Simulation summary

## Ir in place of one Si atom 0.6 Å below the Si-terminated C54-TiSi2(111) surface, axes a < b < c, Ir relaxes off the site
r2SCAN+rVV10 on rescaled rev-vdW-DF2 geometries results
remark: the same calculation in rev-vdW-DF2 missed its lab check on pure metals; the clean surface is partly reconstructed; metastable, as a structure with a displaced host atom lies lower
energy to replace one silicon atom with iridium using the elemental solids as reservoirs: 0.31 eV
ΔE_seg (this site minus the equivalent site at 4.4 Å depth): -0.19 eV

## CoSi(100) slab with one Ta atom substituted at the Co site 0.1 Å below its Co/Si-terminated surface
r2SCAN+rVV10 on rescaled rev-vdW-DF2 geometries results
remark: the same calculation in rev-vdW-DF2 missed its lab check on pure metals; the slab may have a lower magnetic state; the clean slab may be magnetic
ΔE for host + Ta(s) → host with Ta replacing one Co + Co(s, ferromagnetic): 1.40 eV

## Ni/Si-terminated NiSi(111) with one Si atom 4.9 Å below the surface replaced by Nb, c > a > b cell setting
r2SCAN+rVV10 on rescaled rev-vdW-DF2 geometries results
remark: the same calculation in rev-vdW-DF2 missed its lab check on pure metals
energy to replace one silicon atom with niobium using the elemental solids as reservoirs: 1.67 eV

## O_Al in the surface plane of γ-TiAl(110) (Al termination), 4-atom reference cell for Miller indices, O off its nominal site in the optimized geometry
r2SCAN+rVV10 on rescaled rev-vdW-DF2 geometries results
remark: the same calculation in rev-vdW-DF2 missed its lab check on pure metals; the slab may have a lower magnetic state
reaction energy for substituting O for Al, consuming H₂O(g) and releasing H₂(g) and Al(s): -0.41 eV
ΔE_seg (this site minus the equivalent site at 5.5 Å depth): -0.88 eV

## single magnesium solute atom on a substitutional site 2.1 Å below the (0001) surface of ruthenium
rev-vdW-DF2 results
remark: this method missed its lab check on pure metals
energy to replace one ruthenium atom with magnesium using the elemental solids as reservoirs: 0.55 eV
ΔE_seg (this site minus the equivalent site at 4.2 Å depth): -0.11 eV

## Zn in place of one Cu atom 2.5 Å below the Cu(110) surface
RPBE on rescaled rev-vdW-DF2 geometries results
remark: the same calculation in rev-vdW-DF2 missed its lab check on pure metals
energy to replace one copper atom with zinc using the elemental solids as reservoirs: -0.23 eV
ΔE_seg (this site minus the equivalent site at 3.7 Å depth): -0.03 eV

## single P_Rh defect on a site 0.7 Å under the stepped (211) surface of Rh
r2SCAN+rVV10 on rescaled rev-vdW-DF2 geometries results
remark: the same calculation in rev-vdW-DF2 missed its lab check on pure metals; the slab may have a lower magnetic state
substitutional incorporation energy (P source: gaseous PH₃ minus 3/2 H₂, Rh sink: crystalline Rh): -1.96 eV
ΔE_seg (this site minus the equivalent site at 4.5 Å depth): -1.71 eV

## IrAl(110) slab with one Ti atom substituted at the Al site 2.2 Å below its Al/Ir-terminated surface
RPBE on rescaled rev-vdW-DF2 geometries results
remark: the same calculation in rev-vdW-DF2 missed its lab check on pure metals
energy to replace one aluminum atom with titanium using the elemental solids as reservoirs: -0.28 eV
ΔE_seg (this site minus the equivalent site at 4.4 Å depth): -0.29 eV

## substitutional Ru on one Al site 1.1 Å below the Al-terminated Al₃Ta(110) surface
rev-vdW-DF2 results
remark: this method missed its lab check on pure metals
energy to replace one aluminum atom with ruthenium using the elemental solids as reservoirs: 0.57 eV
ΔE_seg (this site minus the equivalent site at 4.0 Å depth): -0.64 eV

## one arsenic atom incorporated on the niobium sublattice of NbSi₂ at 0.7 Å below the silicon-terminated (10-12) face, off-site relaxation of As
RPBE on rescaled rev-vdW-DF2 geometries results
remark: the same calculation in rev-vdW-DF2 missed its lab check on pure metals
substitutional incorporation energy (As source: gaseous AsH₃ minus 3/2 H₂, Nb sink: crystalline Nb): 1.14 eV

## Cl in place of one Ni atom in the top plane of the ferromagnetic Ni(111) surface, Cl relaxes off the site
rev-vdW-DF2 results
remark: this method missed its lab check on pure metals; metastable, as the impurity lies lower away from the site
ΔE_sub for μ(Cl) = E(HCl gas) − ½ E(H₂ gas) and μ(Ni) = E(FM solid Ni): -0.41 eV
ΔE_seg (this site minus the equivalent site at 4.0 Å depth): -3.31 eV

## Hf in place of one Si atom 4.2 Å below the Ru/Si-terminated CsCl-type RuSi(110) surface
rev-vdW-DF2 results
remark: this method missed its lab check on pure metals
energy to replace one silicon atom with hafnium using the elemental solids as reservoirs: -0.46 eV

## F in place of one Ti atom 3.1 Å below the Si/Ti-terminated TiSi(210) surface, axes b < c < a, F relaxes off the site
BEEF-vdW on rescaled rev-vdW-DF2 geometries results
remark: the same calculation in rev-vdW-DF2 missed its lab check on pure metals
F-for-Ti substitutional energy with μ(F) = E(HF, gas) − ½E(H₂, gas) and μ(Ti) = E(solid Ti) per atom: 3.51 eV
ΔE_seg (this site minus the equivalent site at 5.1 Å depth): -0.61 eV

## F in place of one Si atom in the top plane of the Si-terminated tetragonal MoSi2(112) surface, F relaxes off the site
BEEF-vdW on rescaled rev-vdW-DF2 geometries results
remark: the same calculation in rev-vdW-DF2 missed its lab check on pure metals
F-for-Si substitutional energy with μ(F) = E(HF, gas) − ½E(H₂, gas) and μ(Si) = E(solid Si) per atom: -0.16 eV
ΔE_seg (this site minus the equivalent site at 4.4 Å depth): -3.71 eV

## Ta in place of one Mo atom 1.4 Å below the Mo(100) surface
r2SCAN+rVV10 on rescaled rev-vdW-DF2 geometries results
remark: the same calculation in rev-vdW-DF2 missed its lab check on pure metals
energy to replace one molybdenum atom with tantalum using the elemental solids as reservoirs: -0.32 eV
ΔE_seg (this site minus the equivalent site at 4.6 Å depth): 0.03 eV

## single indium solute atom on a substitutional site 2.3 Å below the (111) surface of palladium
r2SCAN+rVV10 on rescaled rev-vdW-DF2 geometries results
remark: the same calculation in rev-vdW-DF2 missed its lab check on pure metals
substitutional incorporation energy (In source: gaseous InH₃ minus 3/2 H₂, Pd sink: crystalline Pd): -4.39 eV
ΔE_seg (this site minus the equivalent site at 4.5 Å depth): -0.17 eV